compound  system  method  remark  result
amorphous HfO2 with 6.7 OH per nm²  reaction O-H* + HfCp(NMe2)3 → O-Hf(C5H5)(NMe2)2* + HNMe2 (HfCp(NMe2)3 = (cyclopentadienyl)tris(dimethylamido)hafnium) at a full inhibitor layer of 1,3-dimethylimidazol-2-ylidene (bound by IMe + H* → C5H9N2*; 0.8 per nm²), 1.19 nm² cell, gas at 10 Pa  transition-state theory on optB88-vdW//r2SCAN+rVV10  not checked against measurements; from a constrained structure, not a true saddle; one patch of a glass that a learned potential made; the rate leaves out the wait in a deeper state, so may be far too fast; the top may be a constrained point on the way into the layer; with estimated vibrations  log10 of the site-normalised net rate (s⁻¹) at 250 °C, parallel reactions not considered 3.2; log10 of the site-normalised net rate (s⁻¹) at 350 °C, parallel reactions not considered 1.8
bare (110) face of molybdenum  reaction MoO2Cl2 → MoOCl2* + O* at a full inhibitor layer of 1,3-diisopropylimidazol-2-ylidene (bound by IiPr → C9H15N2* + ½ H2; 2.0 per nm²), 1.54 nm² periodic slab, gas held at 10 Pa  transition-state theory on optB88-vdW//r2SCAN+rVV10  not checked against measurements; from a constrained structure, not a true saddle; other bonds change too; the adsorbed precursor is ionized, so this holds only at about one per cell; the inhibitors move aside, over an unknown barrier; the product can fall back, so it assumes a further step that takes 1 s; the reference layer relaxed to a lower form; the top may be a constrained point on the way into the layer; with estimated vibrations  log10 of the site-normalised net rate (s⁻¹) at 250 °C, parallel reactions not considered 4.2
wurtzite CoO(0001) with 5.7 bridging OH per nm² (a model of native cobalt oxide)  reaction O-H* + Mo(NtBu)2(NMe2)2 → O-Mo(NtBu)2(NMe2)* + HNMe2 (Mo(NtBu)2(NMe2)2 = bis(tert-butylimido)bis(dimethylamido)molybdenum), 1.40 nm² periodic slab, gas held at 10 Pa  transition-state theory on HSE06-D3(BJ)//r2SCAN+rVV10  r2SCAN+rVV10 missed its lab check on sticking probabilities  log10 of the site-normalised net rate (s⁻¹) at 150 °C, parallel reactions not considered 4.2; log10 of the site-normalised net rate (s⁻¹) at 250 °C, parallel reactions not considered 4.1; log10 of the site-normalised net rate (s⁻¹) at 350 °C, parallel reactions not considered 4.1; log10 of the site-normalised net rate (s⁻¹) at 450 °C, parallel reactions not considered 3.8
bare (111) face of rhodium  reaction [C4H9S]* + MoCl5 → Cl* + [C4H9S]MoCl4 at a full inhibitor layer of butanethiol (bound by BuSH → C4H9S* + ½ H2; 7.0 per nm²), less one molecule per cell,, 0.99 nm² periodic slab, gas held at 10 Pa  transition-state theory on optB88-vdW//r2SCAN+rVV10  not checked against measurements; a higher saddle may lie on the way; a lower path may exist; each molecule is taken to wait as the bound ion; from a constrained structure, not a true saddle; its electronic state is in doubt; r2SCAN+rVV10's magnetism here may be an artefact; the adsorbed precursor is ionized, so this holds only at about one per cell; the reference layer relaxed to a lower form; the true top may be higher; with estimated vibrations  log10 of the site-normalised net rate (s⁻¹) at 250 °C, parallel reactions not considered -26.7; log10 of the site-normalised net rate (s⁻¹) at 400 °C, parallel reactions not considered -21.0; log10 of the site-normalised net rate (s⁻¹) at 550 °C, parallel reactions not considered -17.4